Calculated properties

DFT (r2SCAN) predicts that an In atom (neighbours O at 2.04, 2.10, 2.10 and 2.23 Å; H at 1.89 Å; nearest metal In at 3.14 Å; 1.89 Å from the defect) at an O vacancy holding one H (charge +1; as H on metal; the missing O was bonded to 4 In; nearest metals In at 2.0 Å, In at 2.2 Å, In at 2.2 Å, In at 2.3 Å and Ga at 3.3 Å) in a-InGaZnO (In:Ga:Zn = 3:2:1) (remark: such values missed their lab check, which had only other elements; a learned potential made the glass) has a ¹¹⁵In nuclear quadrupole coupling constant (C_Q) of 167 MHz and an EFG asymmetry parameter η of 0.69. DFT (r2SCAN) gives the N_O–Al_Ge pair in quartz-type GeO2 (charge +1, C1 symmetry, local vibrational mode: the 4th highest of 5 found about its light atoms, in a phonon gap) (remark: its lab check passed, but had no case like this) a harmonic vibrational frequency of 370 cm^-1, a harmonic frequency ω with nitrogen-15 substituted for the defect's nitrogen-14 atom of 366 cm^-1 and a harmonic frequency ω with an O atom 1.34 Å away from the defect's N labeled as ¹⁸O instead of ¹⁶O of 368 cm^-1.